{"formula": "α-cristobalite SiO2(101) surface with 4.9 single silanol groups per nm²", "case": "C atom (in C7H9O3Ru; bonded to H, O and 2 C; one of 2 alike) of the adsorbed product of the step O-Ru(EtCp)* + O3 → O-Ru(EtCpO3)* (earlier: Ru(EtCp)(dmpd) binds at O-H and loses dmpd as Hdmpd; dmpd = 2,4-dimethylpentadienyl), surface coverage 0.61 nm⁻²", "xc": "r2SCAN ΔSCF on r2SCAN+rVV10 geometries", "remark": "its lab check passed, but had no case like this; the product may have lower forms", "C 1s core ionization energy (relative to the vacuum level of the surface with no adsorbate, calibrated using one experimental peak) [eV]": 291.90}